Compound	Symmetry	Case	Theory	Remark	¹⁷O A-tensor eigenvalue of smallest magnitude [MHz]	¹⁷O principal hyperfine coupling constant (middle by magnitude) [MHz]	Principal component of A(¹⁷O) with the largest absolute value [MHz]	Core correction A1c to the ¹⁷O Fermi-contact hyperfine coupling [MHz]
m-HfO2	-	Sc-Ti pair (ScHf–TiHf), charge 0, spin 1/2, about C1 symmetry, nucleus: O with 3 Hf at 2.05 to 2.20 Å, 2.6 Å from the atom with the most spin	HSE06	a lower, rearranged state exists	-2.03	-2.61	-47.6	12.7
monoclinic ZrO2	P21/c	Cl-Ta pair (ClO–TaZr), charge +1, spin 1/2, on the O site with 3 Zr at a mean 2.09 Å, about C1 symmetry, nucleus: O with 2 Zr at 2.08 to 2.11 Å and 1 Ta at 2.10 Å, 2.1 Å from the atom with the most spin	HSE06	-	6.41	-7.56	7.90	2.17
θ-Al2O3	-	Hf-vacancy pair (HfAl–VO), charge 0, spin 1/2, on the Al site with 6 O at a mean 1.93 Å and the O site with 3 Al at a mean 1.79 Å, about Cs symmetry, nucleus: O with 3 Al at 1.79 to 2.03 Å and 1 Hf at 2.15 Å, 2.15 Å from the atom with the most spin, mean of 2 alike	HSE06	-	1.47	1.55	-5.01	1.07
HfZrO4	Pc	Co incorporated on the Hf sublattice (CoHf), polar orthorhombic phase, Hf and Zr in alternate (001) planes, charge 0, spin 5/2, about C1 symmetry, nucleus: O with 1 Hf at 2.02 Å, 1 Co at 2.09 Å and 1 Zr at 2.12 Å, 2.09 Å from the atom with the most spin	HSE06	a lower, rearranged state exists	-7.54	-9.65	-19.4	3.74
MgO	Fm-3m	B on Mg's site next to Ti on Mg's site, charge 0, spin 3/2, about C1 symmetry, nucleus: O with 1 B at 1.51 Å, 4 Mg at 2.03 to 2.43 Å and 1 Ti at 2.26 Å, 2.26 Å from the atom with the most spin	HSE06	a state with opposed spins is lower; the ground state is unsure	-18.5	-20.5	-26.2	1.45
β-Ga2O3	C2/m	Mg on Ga's site next to Zn on Ga's site, charge 0, spin 1, on the Ga site with 4 O at a mean 1.84 Å and the Ga site with 6 O at a mean 2.00 Å, about C1 symmetry, nucleus: O with 1 Ga at 1.89 Å, 1 Zn at 1.98 Å and 1 Mg at 2.07 Å, with the most spin	HSE06	the ground state is unsure	30.9	31.7	-152	52.1
cubic yttrium oxide	-	manganese substituting for yttrium, charge -1, spin 5/2, on the Y site with 6 O at a mean 2.28 Å, about S6 symmetry, nucleus: O with 3 Y at 2.22 to 2.29 Å and 1 Mn at 2.30 Å, 2.3 Å from the atom with the most spin, mean of 6 alike	HSE06	-	-4.64	-4.74	-7.24	0.66
α-quartz SiO2	-	Ga-P pair (GaSi–PSi), charge +1, spin 1/2, about C1 symmetry, nucleus: O with 2 Si at 1.60 to 1.64 Å, 2.51 Å from the atom with the most spin	HSE06	HSE06, which gave the structure, may spread the hole too far	-0.79	-0.99	-44.4	11.8
rutile GeO2	-	Ni incorporated on the Ge sublattice (NiGe), charge -1, spin 1/2, about D2h symmetry, nucleus: O with 2 Ge at 1.81 Å and 1 Ni at 2.00 Å, 2.0 Å from the atom with the most spin, mean of 2 alike	HSE06	-	-76.6	-76.9	-111	7.55